Computed values

When adsorbed SiN(CH3)2 on Si-terminated C54-TiSi2(111) is calculated with rev-vdW-DF2, the shortest bond between an Si atom of the adsorbate and an Si atom of the surface is 2.39 Å, the nearest surface Ti distance from adsorbate Si is 2.60 Å, the length of the longest C-N bond within the adsorbed species is 1.46 Å and the d(N–Si) in the adsorbate is 1.72 Å.